DFT-r2SCAN predicts that tetragonal Ti2Pd9Sn (#123) has an interband imaginary permittivity ε″ at 0.5 eV of 15, an interband imaginary permittivity ε″ at 0.75 eV of 57, an interband imaginary permittivity ε″ at 1 eV of 41, an interband imaginary permittivity ε″ at 1.25 eV of 46, an interband imaginary permittivity ε″ at 1.5 eV of 50 and an interband imaginary permittivity ε″ at 2 eV of 42.
DFT-r2SCAN predicts that monoclinic PdAuO2 (#12) has an interband imaginary permittivity ε″ at 0.5 eV of 5.0, an interband imaginary permittivity ε″ at 0.75 eV of 18, an interband imaginary permittivity ε″ at 1 eV of 15, an interband imaginary permittivity ε″ at 1.25 eV of 13, an interband imaginary permittivity ε″ at 1.5 eV of 11 and an interband imaginary permittivity ε″ at 2 eV of 12.
r2SCAN+rVV10 gives monoclinic AgAuSb4 (#10) an interband imaginary permittivity ε″ at 0.5 eV of 106, an interband imaginary permittivity ε″ at 0.75 eV of 56, an interband imaginary permittivity ε″ at 1 eV of 46, an interband imaginary permittivity ε″ at 1.25 eV of 56, an interband imaginary permittivity ε″ at 1.5 eV of 56 and an interband imaginary permittivity ε″ at 2 eV of 29.
DFT-r2SCAN predicts that orthorhombic CaLa2Cu2Zn2Si4 (#71) has an interband imaginary permittivity ε″ at 3 eV of 16 and an interband imaginary permittivity ε″ at 5 eV of 7.9.
DFT-r2SCAN predicts that orthorhombic CaYPt (#62) has an interband imaginary permittivity ε″ at 0.5 eV of 51, an interband imaginary permittivity ε″ at 0.75 eV of 31, an interband imaginary permittivity ε″ at 1 eV of 24, an interband imaginary permittivity ε″ at 1.25 eV of 24, an interband imaginary permittivity ε″ at 1.5 eV of 21 and an interband imaginary permittivity ε″ at 2 eV of 12.
DFT-r2SCAN gives Y3Pd2Zn7 (R-3m) an interband imaginary permittivity ε″ at 0.5 eV of 134, an interband imaginary permittivity ε″ at 0.75 eV of 70, an interband imaginary permittivity ε″ at 1 eV of 40, an interband imaginary permittivity ε″ at 1.25 eV of 23, an interband imaginary permittivity ε″ at 1.5 eV of 14 and an interband imaginary permittivity ε″ at 2 eV of 8.0.
DFT-r2SCAN gives orthorhombic RuAu5Zn6 (#65) an interband imaginary permittivity ε″ at 0.5 eV of 117, an interband imaginary permittivity ε″ at 0.75 eV of 74, an interband imaginary permittivity ε″ at 1 eV of 45, an interband imaginary permittivity ε″ at 1.25 eV of 27, an interband imaginary permittivity ε″ at 1.5 eV of 20 and an interband imaginary permittivity ε″ at 2 eV of 14.
DFT-r2SCAN predicts that HfTa4Mo5 (P4/mmm) has an interband imaginary permittivity ε″ at 0.5 eV of 69, an interband imaginary permittivity ε″ at 0.75 eV of 35, an interband imaginary permittivity ε″ at 1 eV of 30, an interband imaginary permittivity ε″ at 1.25 eV of 29, an interband imaginary permittivity ε″ at 1.5 eV of 17 and an interband imaginary permittivity ε″ at 2 eV of 15.
DFT-r2SCAN predicts that tetragonal ZrAg4 (#87) has an interband imaginary permittivity ε″ at 3 eV of 11 and an interband imaginary permittivity ε″ at 5 eV of 7.5.
DFT-r2SCAN gives orthorhombic Nb6PdAu (#65) an interband imaginary permittivity ε″ at 0.5 eV of 91, an interband imaginary permittivity ε″ at 0.75 eV of 61, an interband imaginary permittivity ε″ at 1 eV of 58, an interband imaginary permittivity ε″ at 1.25 eV of 62, an interband imaginary permittivity ε″ at 1.5 eV of 58 and an interband imaginary permittivity ε″ at 2 eV of 30.
r2SCAN+U predicts that YbVO3 (P-1) has an interband imaginary permittivity ε″ at 0.5 eV of 7.3, an interband imaginary permittivity ε″ at 0.75 eV of 6.7, an interband imaginary permittivity ε″ at 1 eV of 4.5, an interband imaginary permittivity ε″ at 1.25 eV of 4.1, an interband imaginary permittivity ε″ at 1.5 eV of 3.4 and an interband imaginary permittivity ε″ at 2 eV of 1.2.
DFT-r2SCAN gives hexagonal SrIr2 (#194) an interband imaginary permittivity ε″ at 3 eV of 13 and an interband imaginary permittivity ε″ at 5 eV of 6.6.
DFT-r2SCAN predicts that orthorhombic WIr2 (#63) has an interband imaginary permittivity ε″ at 3 eV of 31 and an interband imaginary permittivity ε″ at 5 eV of 15.
DFT-r2SCAN gives Y5Al3 (I4/mcm) an interband imaginary permittivity ε″ at 3 eV of 10 and an interband imaginary permittivity ε″ at 5 eV of 5.7.
DFT-r2SCAN predicts that ScPt2In7 (I4/mmm) has an interband imaginary permittivity ε″ at 3 eV of 16 and an interband imaginary permittivity ε″ at 5 eV of 6.0.
DFT-r2SCAN gives orthorhombic SrZnIn2 (#63) an interband imaginary permittivity ε″ at 3 eV of 13 and an interband imaginary permittivity ε″ at 5 eV of 4.3.